CoCuRh4O8 (F-43m, No. 216)
functional: PBE
remark: doubtful: it includes the strain energy of another functional's geometry
energy of mixing from CuRh2O4 and CoRh2O4 in the Fd-3m structure: -6.502 meV/atom